We ran HSE06 on a Mo interstitial in 4H-SiC (4H structure, charge-neutral) (remark: from a small supercell, whose images affect the defect strongly) and found that its d(Mo–Si) for the 4th–6th nearest Si atoms is 2.48 Å and its k_stretch(Mo–Si) for the 4th–6th nearest Si is 3.7 eV/Å².

We ran HSE06 on substitutional Mo in Si (charge state 0, 2 unpaired spins) (remark: from a small supercell, whose images affect the defect strongly) and found that its shortest Mo–Si distance around Mo (×4) is 2.44 Å and its Mo–Si stretching force constant for the 4 nearest Si neighbors is 9.3 eV/Å².